According to HSE06 hybrid DFT, an Al dopant on a Zr site adjacent to a Ge dopant on a Zr site in monoclinic ZrO2 (charge 0, spin 1/2, about C1 symmetry, nucleus: O with 1 Al at 1.88 Å and 2 Zr at 2.02 to 2.15 Å, 2.61 Å from the atom with the most spin) (remark: a lower, rearranged state exists) has a principal ¹⁷O hyperfine value (smallest in size) of 0.88 MHz, a principal ¹⁷O hyperfine value (middle in size) of 0.92 MHz, a principal ¹⁷O hyperfine value (largest in size) of -9.49 MHz and a core-polarization part of the isotropic ¹⁷O hyperfine coupling of 2.57 MHz.
According to r2SCAN meta-GGA, F-43m AlP containing 7.6×10²⁰ cm⁻³ of Mg_Al defects (3.12% of Al sites) (periodic dopants in charge state q = 0, undoped lattice parameters from r2SCAN) (remark: not checked against measurements) has a change from spin-orbit coupling in the Fermi level's depth in the band (undoped host with as many holes in rigid bands) of 0.019 eV.
At the harmonic transition-state theory on rev-vdW-DF2 level, the MoOBr2–O bond-breaking step MoO2Br2* → MoOBr2* + O* on Si-terminated t-MoSi2(112) with 4.0 N(CH3)2 nm⁻² preadsorbed (supercell area of 1.24 nm²) (remark: this method missed its lab check on clean surfaces' barriers; the surface itself rearranges; may be too fast, as any rise to the separated fragments isn't counted) shows a log10 of the forward rate constant in s⁻¹ (200 °C) of 9.7, a log10 of the forward rate constant in s⁻¹ (300 °C) of 10.2 and a log10 of the forward rate constant in s⁻¹ (400 °C) of 10.7.
At the RPBE//rev-vdW-DF2 level, the reaction RhH(CO)4* → Rh(CO)4* + H* on Rh(111) precovered with 9.9 H per nm² (1.01 nm² cell) (remark: the clean surface's value is doubtful) shows an energy of the transition state less that on the clean surface, both relative to the gas of 0.36 eV.
According to r2SCAN+rVV10, a surface F atom (bonded to Hf; 1.8 Å below the adsorbate-free surface's top heavy atom) beside intact adsorbed EtSH on amorphous HfO2 surface at a coverage of 6.7 F atoms per nm² (coverage = 0.84/nm2) (remark: one small patch, and a learned potential made the glass; the surface is metastable, as it has a lower form) has a bond length F-Hf of 1.96 Å.
At the rev-vdW-DF2//r2SCAN+rVV10 level, the reaction GaH(g) + H* → GaH2* (insertion in a surface bond) at a surface N atom on AlN(000-1) with adsorbed H (0.75 ML H coverage, 1.00 nm² surface cell) (remark: not checked against measurements) shows an activation barrier (from the adsorbed state) of 1.26 eV, a transition-state energy (relative to the separated reactants) of -0.07 eV and a reverse barrier of 1.32 eV.
At the GGA-PBEsol level, the band of the antisymmetric N-H stretch of hydrogen-bonded NH2 bonded to Si (one mode per cell) at the reacting site after the step N-H* + HfCl4 → N-HfCl3* + HCl on β-Si3N4(10-10) with 4.5 NH2/nm² and 4.5 NH/nm² (1.3 nm² surface cell) (remark: the product may have lower forms) shows a mean length of the stretching bonds of 1.028 Å.
At the HSE06 on r2SCAN geometries level, an O atom (bonded to 3 Ga; to 2 Ga and 1 Zn without the defect; 2.50 Å from the defect) at interstitial H (charge -1; as H on metal; nearest metals Zn at 1.7 Å, Ga at 1.7 Å, Ga at 2.6 Å, Ga at 2.6 Å and Ga at 3.3 Å) in a-GaZnO (Ga:Zn = 5:1) (remark: such values missed their lab check; a learned potential made the glass; usually not the lowest form at this charge; the sign means little, as η is near 1) shows a quadrupole coupling C_Q of ¹⁷O of -3.72 MHz.
At the optB88-vdW on rev-vdW-DF2 geometries level, an ordered monolayer of the phosphonic acid C2H7O3P (R-PO(OH)2 → RPO3H* + H*, R = ethyl, H* on a surface anion) on bare wurtzite ZnO(10-10) (3.98 molecules per nm², 2 per cell) (remark: not checked against measurements; a proton has passed between the heads, so the equation gives their average form) shows a reaction energy per molecule (from the uncoated surface and the gas, negative if favourable) of -3.23 eV.
According to r2SCAN on HSE06 geometries, Hg on Si's site in 4H-SiC (space group P63mc) (4H polytype, charge 0, spin 1, on the hexagonal site of Si, about Cs symmetry, nucleus: C with 4 Si at 1.88 to 1.89 Å, 2.88 Å from the atom with the most spin, mean of 2 alike) (remark: in a test radical the isotropic part was over 25% off the all-electron value) has an isotropic ¹³C hyperfine coupling a of 8.59 MHz and an axial ¹³C hyperfine coupling b (A∥ = a + 2b) of 2.63 MHz.
According to G₀W₀@r2SCAN + r2SCAN relaxation energies, a Zn interstitial in AlGa3P4 (space group P-43m, cubic) (alloy with ordered site occupancies) (remark: a lower state may be missing; the guest may have taken a host atom's site; not converged with the cell's size; not checked against measurements) has a transition level above valence band (+2/0) of 1.39 eV.
According to RPBE on r2SCAN geometries, vacancy-mediated migration of Li in Ti (space group P63/mmc, hexagonal) (substitutional on the Ti site, paired with V_Ti) (remark: not checked against measurements; a structure wasn't relaxed in its final electronic state) has a migration barrier (within the (001) plane) of 0.56 eV, a upper bound on the migration barrier (in all three dimensions) of 0.67 eV, a top of the highest hop in which the guest moves (above the lowest guest-vacancy pair) of 0.47 eV and a solute-vacancy binding energy (positive if they attract) of 0.10 eV.
According to rev-vdW-DF2, the elementary step Co(CH2CHCH2)(CO)3* → Co(CO)3* + CH2CHCH2* on the Co/Si termination of CoSi(100) in the presence of 14.1 preadsorbed Si atoms/nm² (supercell area of 1.56 nm²) (remark: this method missed its lab check on clean surfaces' barriers; the barrier may be far too high, as the path may not begin at the reactant's lowest pose; the surface itself rearranges; DFT didn't follow the whole path; it binds differently on the clean surface) has an energy of the transition state less that on the clean surface, both relative to the gas of 1.09 eV.
At the rev-vdW-DF2 level, the band of the symmetric C-H stretch of CH3 bonded to N (5 modes per cell) at the reacting site after the step Ti(NMe2)4 → Ti(NMe2)3* + NMe2* on bare Ir(111) (1.0 nm² cell) (remark: not checked against measurements; the product may have lower forms) shows an infrared intensity (per cell, field normal to the surface) of 110 km/mol.
At the PBEsol ΔSCF on r2SCAN+rVV10 geometries level, a surface Ga atom (bonded to 4 O, and to Cl of the adsorbate; 0.3 Å below the adsorbate-free surface's top heavy atom) beside reacted HfCl4 (split into Cl3Hf (on Ga and O) and Cl (on Ga)) on β-Ga2O3 (010) surface without adsorbates (coverage = 0.73/nm2) (remark: its lab check passed, but had no case like this; the surface is metastable, as it has a lower form; other products may be lower) shows a core-level Ga 2p3/2 binding-energy shift (relative to the substrate's own line) of 0.14 eV.
At the HSE06 hybrid DFT level, a Nb dopant on a Si site in zinc-blende SiGe (an ordered alloy, charge 0, spin 1/2, about D2d symmetry, nucleus: Nb with 4 Ge at 2.54 Å, part of the defect and with the most spin) shows a net spin on the atom (in its Voronoi cell) of 0.905 electrons, a net s spin on the atom (in its PAW sphere) of 0.010 electrons, a net p spin on the atom (in its PAW sphere) of 0.002 electrons and a net d spin on the atom (in its PAW sphere) of 0.719 electrons.
At the ωB97M-V//ωB97X-D3(BJ) level, the gas-phase ligand-exchange reaction TaH(CH3)3Cl + SiH4 → TaH2(CH3)3 + SiH3Cl shows a Eckart tunneling factor at the highest transition state (100 °C) of 1, a Eckart tunneling factor at the highest transition state (200 °C) of 1, a Eckart tunneling factor at the highest transition state (300 °C) of 1 and a Eckart tunneling factor at the highest transition state (400 °C) of 1.
At the r2SCAN+rVV10 level, the reaction SiH4(g) → SiH3* + H* (dissociative adsorption; SiH3 goes to the P atom and H to the In atom) at two bonded surface atoms (bare In and bare P) on InP (111)A (clean, 2x2 reconstruction) (1.80 nm² supercell) shows a Si-P distance at the transition state (a bond that the reaction forms) of 2.56 Å, a H-In distance at the transition state (a bond that the reaction forms) of 1.97 Å, a Si-H distance at the transition state (a bond that the reaction breaks) of 1.68 Å and a lower bound on the transition state's imaginary frequency of 286 cm-1.
At the r2SCAN+rVV10 level, SiMe3(NMe2) adsorbed on bare α-Al2O3(1-102) (coverage 0.82 × 10¹⁴ cm⁻², molecular state) shows a deformation energy of the surface of 0.40 eV, a deformation energy of the adsorbate of 0.49 eV, an interaction energy of the deformed adsorbate and surface of -2.67 eV and a nonlocal dispersion term of the adsorption energy of -0.61 eV.
According to HSE06 hybrid DFT, an O vacancy–H complex in the interface region of Al2O3 on the In-terminated (001) surface of InAs (0.4 Å into the amorphous Al2O3 from interface 1, the upper cation-terminated (001) face of InAs against Al2O3) (remark: one site in one model; includes a wider rearrangement of the stack; a lower structure may be missing; not checked against measurements) has a binding energy (positive if bound) relative to a free H atom (Fermi level at mid-gap of InAs) of 2.34 eV and a binding energy (positive if bound) relative to a free H atom (Fermi level at the CBM of InAs) of 2.46 eV.
At the r2SCAN ΔSCF on r2SCAN+rVV10 geometries level, a surface O atom (bonded to Ga, and to Zr of the adsorbate; 0.6 Å below the adsorbate-free surface's top heavy atom) beside the adsorbed product of the step O-H* + O-Zr(NMe2)3* → (O)2Zr(NMe2)2* + HNMe2 (earlier: Zr(NMe2)4 binds at O-H and loses NMe2 as HNMe2) on amorphous InGaZnO4 with 6.9 OH per nm² (coverage 0.86 per nm²) (remark: its lab check passed, but had no case like this; one small patch, and a learned potential made the glass; the surface is metastable, as it has a lower form; the product may have lower forms) shows a core-level O 1s binding energy (from the vacuum level of the adsorbate-free surface, calibrated to one measured line) of 534.33 eV, a core-level O 1s binding-energy shift (relative to the substrate's own line) of -0.22 eV, an initial-state part of the O 1s shift (relative to the substrate's own line) of -0.58 eV and a final-state (screening) part of the O 1s shift (relative to the substrate's own line) of 0.36 eV.
At the RPBE//r2SCAN+rVV10 level, the reaction Sc* + 3 F* + 2 SiBr4(g) → Sc vacancy + ScFBr2(g) + 2 SiFBr3(g) at a top Sc atom (originally bonded to 6 F) on hexacoordinate site on the (100) face of ScF3 (1.62 nm² supercell) (remark: r2SCAN+rVV10 missed its lab check on which materials etch; includes a rearrangement of the surface; the vacancy's form may be peculiar to r2SCAN+rVV10) shows an overall reaction energy per atom removed of 3.54 eV.
At the PBE0-D3(BJ)//ωB97X-D3(BJ) level, the reactant complex of the gas-phase abstraction Cu(Me-amd) + H → Cu(CH3NC(CH3)NCH2) + H2 (doublet; Me-amd: N,N'-dimethylacetamidinate) (remark: not checked against measurements) shows an enthalpy at 298 K relative to the separated reactants of -191.2 kJ/mol.
According to HSE06 hybrid DFT, a Mg dopant on a Ga site adjacent to a Mg dopant on a Ga site in GaP (charge -1, spin 1/2, about C2v symmetry, nucleus: Mg with 4 P at 2.45 to 2.49 Å, part of the defect, 2.49 Å from the atom with the most spin, mean of 2 alike) (remark: probably depends on the cell's size) has a quadrupole coupling eQVzz/h of ²⁵Mg of 6.12 MHz, a field-gradient asymmetry η of 0.24, a net spin on the atom (in its Voronoi cell) of 0.030 electrons, a net s spin on the atom (in its PAW sphere) of -0.001 electrons, a net p spin on the atom (in its PAW sphere) of 0.005 electrons and a net d spin on the atom (in its PAW sphere) of 0.003 electrons.